Formula & Symmetry & Method & Peak power factor with electrons at 300 K for 10 fs [μW/(cm K²)] & Peak power factor with electrons at 300 K for 10 fs along the best axis [μW/(cm K²)] & Peak power factor with holes at 300 K for 10 fs [μW/(cm K²)] & Peak power factor with holes at 300 K for 10 fs along the best axis [μW/(cm K²)] & Seebeck coefficient without doping at 300 K [μV/K] & Conductivity mass with 10²⁰ electrons per cm³ at 300 K [mₑ] \\
\hline
AtAu & F$\bar{4}$3m & Boltzmann transport at a constant relaxation time (r2SCAN's bands fitted to HSE06's, with spin-orbit coupling) & 1.7 & 1.7 & 3.3 & 3.3 & -4 & 0.33 \\
HfS & I4$_{1}$md & Boltzmann transport at a constant relaxation time (r2SCAN's bands fitted to HSE06's, with spin-orbit coupling) & 19.6 & 21.5 & 3.0 & 3.9 & 124 & 0.34 \\